First-principles data

## Mg<sub>2</sub>Al<sub>2</sub>Te<sub>4</sub>Se (space group P-3m1), +1% strain along the [1-100] axis, no transverse cell relaxation
PET-OMAD-S+D3(BJ) (machine-learned potential) results
lowest q = 0 optical phonon frequency ν<sub>opt</sub> (minus sign if imaginary): 31.00 cm-1

## FeCu<sub>3</sub>C<sub>6</sub>N<sub>6</sub> (space group P-31m)
r²SCAN results
remark: doubtful: the run may have ended in a false, metastable or unconverged electronic or spin state
lowest q = 0 optical phonon frequency ν<sub>opt</sub> (minus sign if imaginary): -693.5 cm-1

## Zn2ZrO4 (space group Imma)
HISS results
lowest q = 0 optical phonon frequency ν<sub>opt</sub> (minus sign if imaginary): 49.10 cm-1

## Fe<sub>3</sub>PbGe<sub>2</sub> (space group P-6m2)
GGA-PBEsol results
lowest q = 0 optical phonon frequency ν<sub>opt</sub> (minus sign if imaginary): 96.40 cm-1

## TaNi (space group P4/nmm), +0.75% biaxial strain in the (001) plane
r²SCAN results
lowest q = 0 optical phonon frequency ν<sub>opt</sub> (minus sign if imaginary): 141.0 cm-1

## Hf<sub>6</sub>PtAl<sub>2</sub> (space group P-62m), pressurized to 4 GPa
PET-MAD-S 1.6 (machine-learned potential) results
lowest q = 0 optical phonon frequency ν<sub>opt</sub> (minus sign if imaginary): 83.19 cm-1

## AlP (space group P42/mnm), on the lattice of AlAs
LDA results
lowest q = 0 optical phonon frequency ν<sub>opt</sub> (minus sign if imaginary): 75.90 cm-1

## Nb<sub>5</sub>Ag (space group Cmmm), -3% [100] uniaxial strain
GGA-PBEsol results
lowest q = 0 optical phonon frequency ν<sub>opt</sub> (minus sign if imaginary): 103.9 cm-1

## ZrCoZn (space group Cmcm)
r²SCAN results
lowest q = 0 optical phonon frequency ν<sub>opt</sub> (minus sign if imaginary): 133.9 cm-1

## Li<sub>2</sub>SiSe<sub>3</sub> (space group Cc)
GGA-PBEsol results
lowest q = 0 optical phonon frequency ν<sub>opt</sub> (minus sign if imaginary): 53.15 cm-1
⟨ε<sub>∞</sub>⟩: 5.309
direction-averaged n(0): 2.304

## ScGe<sub>2</sub>TaO<sub>6</sub> (space group Amm2)
GGA-PBEsol results
lowest q = 0 optical phonon frequency ν<sub>opt</sub> (minus sign if imaginary): 81.83 cm-1
⟨ε<sub>∞</sub>⟩: 5.357
mean phonon thermal conductivity κ<sub>ph</sub> at a temperature of 300 K: 1.749 W m⁻¹ K⁻¹
average κ<sub>L</sub> at room temperature (isotopically pure): 1.752 W m⁻¹ K⁻¹
direction-averaged n(0): 2.314

## TiZrSnC (space group P-6m2)
PET-OMAD-S (machine-learned potential) results
lowest q = 0 optical phonon frequency ν<sub>opt</sub> (minus sign if imaginary): 63.90 cm-1

## InAsS<sub>3</sub> (space group Cmc2<sub>1</sub>)
MACE-MPA-0+D3(BJ) (machine-learned potential) results
lowest q = 0 optical phonon frequency ν<sub>opt</sub> (minus sign if imaginary): 39.32 cm-1

## Ta<sub>6</sub>AgPd<sub>3</sub> (space group Amm2), in the unit cell of Ta<sub>6</sub>AgAu<sub>3</sub>
r²SCAN results
lowest q = 0 optical phonon frequency ν<sub>opt</sub> (minus sign if imaginary): 56.94 cm-1

## Zn<sub>2</sub>AlBiO<sub>6</sub> (space group R3)
r²SCAN results
lowest q = 0 optical phonon frequency ν<sub>opt</sub> (minus sign if imaginary): 124.1 cm-1
⟨ε<sub>∞</sub>⟩: 4.907
direction-averaged n(0): 2.215

## Mg3CdSe4 (space group R-3m)
r²SCAN results
lowest q = 0 optical phonon frequency ν<sub>opt</sub> (minus sign if imaginary): 63.07 cm-1
⟨ε<sub>∞</sub>⟩: 6.526
mean phonon thermal conductivity κ<sub>ph</sub> at a temperature of 300 K: 2.196 W m⁻¹ K⁻¹
in-plane (⊥ c) lattice thermal conductivity at room temperature: 2.302 W m⁻¹ K⁻¹
phonon thermal conductivity along the c-axis at room temperature: 1.984 W m⁻¹ K⁻¹
average κ<sub>L</sub> at room temperature (isotopically pure): 2.224 W m⁻¹ K⁻¹

## SnGe (space group P3m1), pressurized to 1.5 GPa
PET-OMat-S (machine-learned potential) results
lowest q = 0 optical phonon frequency ν<sub>opt</sub> (minus sign if imaginary): 31.18 cm-1

## wurtzite SiC
GGA-PBEsol results
lowest q = 0 optical phonon frequency ν<sub>opt</sub> (minus sign if imaginary): 253.3 cm-1
⟨ε<sub>∞</sub>⟩: 7.144
direction-averaged n(0): 2.673
Δn (n<sub>e</sub> − n<sub>o</sub>): 0.070
measured: electronic permittivity 6.51 (2H, in the basal plane), refractive index 2.6686 (2H, at 500 nm); SiC (phase not stated): size of the birefringence 0.043 (visible)

## Rb<sub>3</sub>NaAuICl<sub>2</sub> (space group Pm), [100], [010] shear strain component = +1.5%
GGA-PBEsol results
lowest q = 0 optical phonon frequency ν<sub>opt</sub> (minus sign if imaginary): 27.60 cm-1

## SrN<sub>6</sub> (space group Fddd), pressurized to 2.5 GPa
HSE results
lowest q = 0 optical phonon frequency ν<sub>opt</sub> (minus sign if imaginary): 51.00 cm-1

## HfTiSi<sub>2</sub>S<sub>8</sub> (space group I-4m2), -0.75% [100] uniaxial strain
r²SCAN results
lowest q = 0 optical phonon frequency ν<sub>opt</sub> (minus sign if imaginary): -51.43 cm-1
⟨ε<sub>∞</sub>⟩: 9.608
direction-averaged n(0): 3.100

## CaLa<sub>2</sub>GeN (space group P4/mmm)
HISS results
lowest q = 0 optical phonon frequency ν<sub>opt</sub> (minus sign if imaginary): 76.05 cm-1

## HgPbSn2Te4 (space group P2/m)
GGA-PBEsol results
lowest q = 0 optical phonon frequency ν<sub>opt</sub> (minus sign if imaginary): 23.88 cm-1

## Ba2Co2Zn (space group R-3m)
SevenNet-0 (machine-learned potential) results
remark: doubtful: it relaxed to a cell whose proportions differ from the given one's by over 8%
lowest q = 0 optical phonon frequency ν<sub>opt</sub> (minus sign if imaginary): 34.88 cm-1

## InAl3NSb3 (space group R3m)
SevenNet-0 (machine-learned potential) results
lowest q = 0 optical phonon frequency ν<sub>opt</sub> (minus sign if imaginary): 25.73 cm-1

## MgZnSn<sub>2</sub>As<sub>4</sub> (space group Pc), in the unit cell of MgZnGe<sub>2</sub>As<sub>4</sub>
GGA-PBEsol results
lowest q = 0 optical phonon frequency ν<sub>opt</sub> (minus sign if imaginary): 18.85 cm-1

## Ni<sub>3</sub>Zn<sub>2</sub>Al (space group Cmmm)
PET-OMat-S (machine-learned potential) results
lowest q = 0 optical phonon frequency ν<sub>opt</sub> (minus sign if imaginary): 121.1 cm-1

## HfNiCuIn (space group F-43m), under biaxial strain of -1% in the (001) plane
PET-OMat-S (machine-learned potential) results
lowest q = 0 optical phonon frequency ν<sub>opt</sub> (minus sign if imaginary): 126.7 cm-1

## CsAgHfF<sub>6</sub> (space group P312), [1-100], [11-20] shear strain component = +6.75%
HSE12 results
lowest q = 0 optical phonon frequency ν<sub>opt</sub> (minus sign if imaginary): 34.29 cm-1

## CaGaH<sub>5</sub> (space group P2<sub>1</sub>), under biaxial strain of +3% in the (001) plane
r²SCAN results
lowest q = 0 optical phonon frequency ν<sub>opt</sub> (minus sign if imaginary): 42.95 cm-1

## BaMgBiF (space group P4/nmm), under biaxial strain of +2% in the (001) plane
r2SCAN+D3(BJ) results
lowest q = 0 optical phonon frequency ν<sub>opt</sub> (minus sign if imaginary): 58.49 cm-1
⟨ε<sub>∞</sub>⟩: 7.252
direction-averaged n(0): 2.693

## Sc<sub>2</sub>InGaN<sub>4</sub> (space group Pm)
GGA-PBEsol results
lowest q = 0 optical phonon frequency ν<sub>opt</sub> (minus sign if imaginary): 103.4 cm-1